Computed values

Crystal, Space group, System, Method, Remark, Result
MoS2, -, "sheet, +3.6% biaxial strain in its plane", PET-OMat-S (machine-learned potential), -, lowest optical phonon at the zone centre (negative if imaginary) 263.1 cm⁻¹
InSc4AlSb6, Cm, -, PET-OMAD-S (machine-learned potential), -, lowest optical phonon at the zone centre (negative if imaginary) 19.52 cm⁻¹
Sn3STe2, P-3m1, -, SevenNet-l3i5 (machine-learned potential), -, lowest optical phonon at the zone centre (negative if imaginary) -58.95 cm⁻¹
TaPt3, Pm-3m, -, r2SCAN, -, lowest optical phonon at the zone centre (negative if imaginary) 98.09 cm⁻¹
InAlSe3, R32, -, SevenNet-l3i5 (machine-learned potential), -, lowest optical phonon at the zone centre (negative if imaginary) 43.21 cm⁻¹
tetragonal perovskite BaTiO3, -, -, SevenNet-l3i5+D3(BJ) (machine-learned potential), -, lowest optical phonon at the zone centre (negative if imaginary) -127.6 cm⁻¹
LiNaO, P4/nmm, -1.6% biaxial strain in the (001) plane, PBEsol, -, lowest optical phonon at the zone centre (negative if imaginary) 188.1 cm⁻¹; mean electronic relative permittivity 2.971
lonsdaleite (C), P63/mmc, -2% biaxial strain in the (0001) plane, SCC-DFTB (tight binding), -, lowest optical phonon at the zone centre (negative if imaginary) 579.9 cm⁻¹
In2Al3As4Sb, R3m, -, PET-OMat-S+D3(BJ) (machine-learned potential), -, lowest optical phonon at the zone centre (negative if imaginary) 33.45 cm⁻¹
Zn3InAlO6, R3m, -, PET-MAD-S 1.6 (machine-learned potential), -, lowest optical phonon at the zone centre (negative if imaginary) 55.01 cm⁻¹
ZrNbSi2, P2_1/m, -, PET-OMat-S (machine-learned potential), -, lowest optical phonon at the zone centre (negative if imaginary) 147.1 cm⁻¹
ZnCuRh4O8, F-43m, -, MACE-MPA-0 (machine-learned potential), -, lowest optical phonon at the zone centre (negative if imaginary) 113.1 cm⁻¹
MgGeN2, R3m, +1.5% biaxial strain in the (0001) plane, vdW-DF-cx, -, lowest optical phonon at the zone centre (negative if imaginary) 150.8 cm⁻¹
In4P2AsSb, P-4m2, -, MACE-MPA-0 (machine-learned potential), -, lowest optical phonon at the zone centre (negative if imaginary) 46.23 cm⁻¹
Al2Cu, P-3m1, -2% biaxial strain in the (0001) plane, EAM (force field), -, lowest optical phonon at the zone centre (negative if imaginary) 131.8 cm⁻¹
Zn7SeSTe5, Cm, -, PET-MAD-S 1.6 (machine-learned potential), -, lowest optical phonon at the zone centre (negative if imaginary) 47.75 cm⁻¹
alpha-quartz SiO2, -, -2% biaxial strain in the (0001) plane, PBE, -, lowest optical phonon at the zone centre (negative if imaginary) 125.2 cm⁻¹
VNb2TaO8, Pm, -, MACE-MPA-0 (machine-learned potential), -, lowest optical phonon at the zone centre (negative if imaginary) 44.20 cm⁻¹
CaB6, Pm-3m, on the lattice of LaB6, PBE, "doubtful: differences from other cells or methods may come from unequal k-meshes, smearings or other settings", lowest optical phonon at the zone centre (negative if imaginary) 116.0 cm⁻¹
GeZrO4, Cmmm, -1% uniaxial strain along [010], PBEsol, -, lowest optical phonon at the zone centre (negative if imaginary) 115.8 cm⁻¹; mean electronic relative permittivity 4.930; long-wavelength refractive index (mean over directions) 2.220
rock-salt SnSe, Fm-3m, -0.75% uniaxial strain along [001], LDA, -, lowest optical phonon at the zone centre (negative if imaginary) 54.94 cm⁻¹
YBi2O4Cl, P4/mmm, +1.5% uniaxial strain along [001], PBE, -, lowest optical phonon at the zone centre (negative if imaginary) 52.41 cm⁻¹; mean electronic relative permittivity 5.417; long-wavelength refractive index (mean over directions) 2.328
TiSi, Cmmm, +1.12% shear strain between [010] and [001], PBEsol, -, lowest optical phonon at the zone centre (negative if imaginary) 143.5 cm⁻¹
NbWSi4, Amm2, -, PET-OMat-S (machine-learned potential), -, lowest optical phonon at the zone centre (negative if imaginary) 93.35 cm⁻¹